Calculated properties

Calculations on tetragonal YC2 (I4/mmm) with r2SCAN meta-GGA yield a mean phonon frequency (Y) of 145 cm-1 and a mean phonon frequency (C) of 582 cm-1.